MoW$_{2}$Ta$_{3}$ (space group No. 65); EAM (force field); S-wave velocity of the polycrystalline material 2.444 km s⁻¹; Debye temperature derived from elastic moduli 317.8 K
CaSrNBr (space group No. 10); PBEsol; S-wave velocity of the polycrystalline material 2.829 km s⁻¹; Debye temperature derived from elastic moduli 333.2 K